* MoWRh6Al4 [I4/mmm]: r2SCAN+SOC volume 13.6 Å³/atom
* Lu2 Te3 [R-3, no. 148]: r2SCAN volume 33.9 Å³/atom
* As1 Ca1 S1 Y1 [R3m, no. 160]: PET-MAD-S 1.6 (machine-learned potential) volume 24.4 Å³/atom
* As1 Ca1 P1 [Pm, no. 6]: PBEsol volume 20.7 Å³/atom
* Hf1 Pd4 Ti1 [Cmmm, no. 65]: PBEsol (remark: doubtful: it relaxed to a cell whose proportions differ from the given one's by over 8%) volume 15.8 Å³/atom
* Ti2NbCu12 [I4/m]: PBEsol volume 12.3 Å³/atom
* Ge1 Pb1 Si5 Sn1 [Cm, no. 8]: PET-OMAD-S (machine-learned potential) volume 24.0 Å³/atom
* Hg4Ag4Pd [I4/mmm]: MACE-MPA-0 (machine-learned potential) volume 19.7 Å³/atom